Simulation summary

Crystal; Space group; Case; Functional; Remark; Result
VScO3; #148; -; GGA-PBEsol; -; "elastic constant C13 149.7 GPa; elastic constant C33 273.4 GPa; elastic constant C44 83.13 GPa; largest spin moment on one atom 1.538 μB; Poisson's ratio (Hill average) 0.374; longitudinal speed of sound in a polycrystal 7.914 km/s"
LaNi4Si; Cmmm; neutral La vacancy, 36-atom cell, from the pure elements; optB86b-vdW; doubtful: it includes the strain energy of another functional's geometry; formation energy 4.25 eV
ordered Sr2Sb0.5As0.5; #123; -; r²SCAN+D3(BJ)+SOC; -; density of states within about 0.4 eV of the Fermi level 0.460 states/eV per atom
VCrRbCl6(11-20) surface; #149; 9.3 Å film; HSE12s; doubtful: the result may owe much to the strain of another method's geometry; ionization energy 5.87 eV